Cr2MoO9 (P4/mmm, tetragonal), at 5 GPa by PBEsol → volume 12 Å³/atom
BiPb2NbO6 (Amm2, orthorhombic) by vdW-DF (remark: doubtful: it includes the strain energy of another functional's geometry) → energy of formation -1.8 eV/atom
Rb2N2O3S3 (Pm, monoclinic) by HSE06@PBE → calculated band gap 2.3 eV
KNbH3 (Pm-3m, cubic), +2% biaxial strain parallel to (111), zero out-of-plane strain by PBE → mean distance to the nearest neighbour 2.182 Å, shortest distance from H to its first shell of neighbours 2.019 Å, longest distance from H to its first shell of neighbours 2.019 Å
ErYAg6 (R-3m, rhombohedral) by SevenNet-l3i5 (machine-learned potential) → energy of formation -0.2 eV/atom
Co2Ni5Al7 (P2/m, monoclinic) by MEAM (force field) (remark: without LO-TO splitting) → top optical phonon 428 cm-1
Mn6IrPt (P-6m2, hexagonal) by vdW-DF-C09 (remark: doubtful: it includes the strain energy of another functional's geometry) → energy of formation -0.2 eV/atom
rock-salt EuO, +1% [111] uniaxial strain, lateral dimensions fixed by LDA → calculated band gap 0.0 eV; vs experimental value: unstrained EuO (fcc, Fm-3m): optical gap 1.12 eV (4f7 to 5d t2g gap)
PdCuAuBi (F-43m, cubic), at 5 GPa by PBE → volume 18 Å³/atom
PbMgS2 (R3m, rhombohedral), at 2 GPa by LDA → volume 26 Å³/atom
WS2, isolated sheet by PBE → ionization energy 5.7 eV
FeCo4Ni3 (P3m1, trigonal) by PBEsol → density of states within about 0.2 eV of the Fermi level 1.127 states/eV per atom, spin polarisation near the Fermi level -61.21 %, largest spin moment on one atom 2.136 μB
In3Al5N8 (P3m1, trigonal), under uniaxial strain of +1.5% in the [0001] direction by PET-OMAD-S (machine-learned potential) → energy relative to the unstrained cell 2.400 meV/atom, uniaxial stress, positive in tension 4.168 GPa
BaCaTi2O6 (P4/mmm, tetragonal), +3% biaxial strain parallel to (001), zero out-of-plane strain by PBEsol → mean in-plane stress, positive in tension 11.20 GPa
Li5TaO5 (C2/m) by LDA (remark: without LO-TO splitting) → top optical phonon 761 cm-1
Ta7WC6Si2 (Cm, monoclinic) by PBE → lattice constant a 9.780 Å, lattice constant b 4.446 Å, lattice constant c 10.36 Å, density 12.84 g/cm³, mean distance to the nearest neighbour 2.152 Å, β of the conventional cell 114.9 °